First-principles data

Ga3InP3As (11-20) surface (R3m), thickness t = 7.9 Å; r2SCAN; IP 5.5 eV
AgYS2 (100) surface (C2), thickness t = 6.6 Å; r2SCAN+D3(BJ)-ATM; IP 6.0 eV
SnGe4SSe4 (11-20) surface (R3m), thickness t = 3.9 Å; PBEsol; IP 4.9 eV
NbLi3O4 (110) surface (Pmn2_1), thickness t = 8.5 Å; HISS; IP 8.2 eV